First-principles data

HSE06 hybrid DFT predicts that delta-NOTa (110) (thickness t = 9.7 Å) has a surface energy γ of 1.8 J/m².

PET-OMat-S (machine-learned potential) gives tetragonal Ag-Al compound Ag4Al5 (100) in I4/mmm (thickness t = 17.1 Å) a surface energy γ of 0.8 J/m².

rMS-RPBEl gives the (110) surface of ZrTi3Nb3 in P21/m (7.7 Å film) (remark: doubtful: it includes the strain energy of another functional's geometry) a surface energy γ of 2.0 J/m².

vdW-DF-cx gives a (110) slab of orthorhombic Sr2PtH6 (strontium platinum hydride) in Cmce (thickness t = 10.2 Å) (remark: doubtful: it includes the strain energy of another functional's geometry) a surface energy γ of 0.8 J/m².

DFT (PBEsol) predicts that tetragonal GeIn2STe2 (110) in I4mm (thickness t = 5.9 Å) has a surface energy γ of 0.2 J/m².

DFT (PBEsol) predicts that the (010) surface of Au6AgIn3 in P21/m (4.6 Å film) has a surface energy γ of 0.8 J/m².

r2SCAN+D4+SOC predicts that monoclinic Ga2InP2Sb (010) in Cm (thickness t = 8.2 Å) (remark: doubtful: it includes the strain energy of another functional's geometry) has a surface energy γ of 0.8 J/m².

DFT (PBEsol) gives the (110) surface of VCu3O6 in Cmc21 (13.2 Å film) a surface energy γ of 0.6 J/m².

DFT (PBEsol) predicts that orthorhombic Ca-Ir-Zn compound Ca3Ir2Zn3 (001) in Cmcm (thickness t = 7.4 Å) has a surface energy γ of 1.0 J/m².

PET-OMat-S (machine-learned potential) predicts that trigonal Ag-Zn-Ga compound AgZnGa (11-20) in P3m1 (thickness t = 8.8 Å) has a surface energy γ of 0.6 J/m².

HSE12s predicts that the (11-20) surface of LaPdSi in P63/mmc (4.2 Å film) (remark: doubtful: it includes the strain energy of another functional's geometry) has a surface energy γ of 1.3 J/m².

PET-MAD-S 1.6 (machine-learned potential) gives a (100) slab of orthorhombic FrAuSe (francium gold selenide) in Cmcm (thickness t = 10.9 Å) a surface energy γ of 0.2 J/m².

PET-OMAD-S (machine-learned potential) predicts that a (001) slab of monoclinic Ta2Mo2C3 (tantalum molybdenum carbide) in C2/m (thickness t = 15.6 Å) has a surface energy γ of 2.3 J/m².

mBEEF gives a (100) slab of orthorhombic BaMgY2O5 (barium magnesium yttrium oxide) in Immm (thickness t = 7.5 Å) (remark: doubtful: it includes the strain energy of another functional's geometry) a surface energy γ of 1.2 J/m².

DFT (PBEsol) gives a (110) slab of cubic MoMnIrSi (molybdenum manganese iridium silicide) in F-43m (thickness t = 6.3 Å) (remark: doubtful) a surface energy γ of 2.6 J/m².

BEEF-vdW predicts that the (001) surface of HfCoSi in Pnma (7.0 Å film) (remark: doubtful: it includes the strain energy of another functional's geometry) has a surface energy γ of 2.8 J/m².

DFT (PBEsol) gives tetragonal La-Sc-Al compound LaSc5Al4 (110) in P4/mmm (thickness t = 9.5 Å) a surface energy γ of 1.3 J/m².

rev-vdW-DF2 gives a (001) slab of tetragonal ZrCrB (zirconium chromium boride) in P4/nmm (thickness t = 6.7 Å) (remark: doubtful: it includes the strain energy of another functional's geometry) a surface energy γ of 2.0 J/m².

r2SCAN+SOC predicts that a (11-20) slab of rhombohedral ScZrP2 (scandium zirconium phosphide) in R-3m (thickness t = 7.4 Å) (remark: doubtful: it includes the strain energy of another functional's geometry) has a surface energy γ of 1.7 J/m².

DFT (PBEsol) gives trigonal C2Hf2NZr (11-20) in P-3m1 (thickness t = 9.8 Å) a surface energy γ of 3.6 J/m².

DFT (PBEsol) gives a (100) slab of orthorhombic MgCd2O3 (magnesium cadmium oxide) in Cmc21 (thickness t = 10.5 Å) a surface energy γ of 0.9 J/m².

PET-OMAD-S (machine-learned potential) gives the (001) surface of La5Pt2 in C2/c (7.2 Å film) a surface energy γ of 0.8 J/m².

MACE-MPA-0 (machine-learned potential) predicts that tetragonal Pt-Pd-Ni compound Pt3PdNi4 (110) in P4mm (thickness t = 9.5 Å) has a surface energy γ of 2.0 J/m².

DFT (PBEsol) predicts that the (11-20) surface of La2LuScO6 in P-6m2 (5.6 Å film) has a surface energy γ of 1.1 J/m².